When Na3Fe3Se6H2O22 (space group P1) (close pair) is calculated with PBE0 (remark: doubtful: it includes the strain energy of another functional's geometry), the interaction energy of the pair (negative for attraction) is -0.275 eV.